At the optB86b-vdW level, the neutral point defect $\mathrm{Ti_{Mo}}$ in BiMoTi$_2$ (P4/mmm, tetragonal) (32-atom simulation cell, with respect to the elemental phases) (remark: doubtful: it includes the strain energy of another functional's geometry) shows a formation energy of -0.25 eV.
At the MACE-MPA-0 (machine-learned potential) level, the neutral point defect $\mathrm{V_{Pb}}$ in PbSr$_2$Ge$_2$ (Cmmm, orthorhombic) (30-atom simulation cell, with respect to the elemental phases) shows a formation energy of 0.56 eV.
According to MS-B86bl, the neutral point defect $\mathrm{v_{Co}}$ (site 2 of 2) in Al$_5$Co$_4$V (P4/mmm, tetragonal) (40-atom simulation cell, with respect to the elemental phases) (remark: doubtful: it includes the strain energy of another functional's geometry) has a formation energy of 1.58 eV.
At the DFT (LDA) level, the neutral point defect $\mathrm{Mg_{i}}$ in ScMg$_7$ (Fm$\bar{3}$m, cubic) (64-atom supercell, Sc-rich conditions) (remark: doubtful: it includes the strain energy of another functional's geometry) shows a formation energy of 1.23 eV.
At the DFT-PBEsol level, the neutral point defect $\mathrm{V_{Al}}$ (12-fold site) in Al$_5$PtMg (P4/mmm, tetragonal) (28-atom simulation cell, with respect to the elemental phases) (remark: doubtful) shows a formation energy of 1.49 eV.
According to r2SCAN+SOC, the neutral point defect $\mathrm{Zn_{i}}$ in ordered Hg$_{0.75}$Zn$_{0.25}$S (P$\bar{4}$3m, cubic) (32-atom simulation cell, with respect to the elemental phases) (remark: doubtful: it includes the strain energy of another functional's geometry) has a formation energy of 0.82 eV.
According to AM05, the neutral point defect $\mathrm{C_{i}}$ in Cr$_2$W$_2$CN$_3$ (P$\bar{6}$m2, hexagonal) (32-atom simulation cell, with respect to the elemental phases) (remark: doubtful: it includes the strain energy of another functional's geometry) has a formation energy of 3.33 eV.
At the DFT-r2SCAN level, a neutral P vacancy in InGaAl2P4 (I-4) (32-atom cell, from the pure elements) shows a formation energy of 3.74 eV.
According to DFT-PBEsol, the neutral point defect $\mathrm{V_{Ga}}$ (site 2 of 4) in Ga$_9$NAs$_8$ (P31m, trigonal) (36-atom simulation cell, with respect to the elemental phases) (remark: doubtful) has a formation energy of 2.51 eV.
According to DFT-PBEsol, the neutral point defect $\mathrm{V_{Ge}}$ in Zn$_2$ScGe (P4/mmm, tetragonal) (32-atom simulation cell, with respect to the elemental phases) (remark: doubtful) has a formation energy of 2.06 eV.
According to DFT-r2SCAN, the neutral point defect $\mathrm{N_{i}}$ in Al$_5$Ag$_2$ (I4/mmm, tetragonal) (35-atom supercell, Ag-rich conditions) has a formation energy of -1.10 eV.
At the DFT-r2SCAN level, the neutral point defect $\mathrm{V_{Si}}$ in Sr$_3$Li$_4$Si$_2$N$_6$ (C2/m, monoclinic) (45-atom simulation cell, with respect to the elemental phases) shows a formation energy of 9.66 eV.
At the DFT (LDA) level, the neutral point defect $\mathrm{V_{Hf}}$ (site 4 of 4) in Ti$_2$Hf$_4$CN$_5$ (P3m1, trigonal) (48-atom simulation cell, with respect to the elemental phases) (remark: doubtful: it includes the strain energy of another functional's geometry) shows a formation energy of 6.31 eV.
According to DFT-HSE06, a neutral Cl interstitial in Cs4ClI3 (Cmmm) (32-atom cell, from the pure elements) (remark: doubtful: it includes the strain energy of another functional's geometry) has a formation energy of 0.39 eV.
At the DFT-r2SCAN level, a neutral O vacancy (site 2 of 3) in ScVP2O8 (C2/m) (36-atom cell, from the pure elements) shows a formation energy of 4.65 eV.
At the PET-OMAD-S (machine-learned potential) level, the neutral point defect $\mathrm{In_{Al}}$ (site 5 of 5) in Al$_5$In$_3$N$_7$P (P3m1, trigonal) (48-atom simulation cell, with respect to the elemental phases) shows a formation energy of 2.02 eV.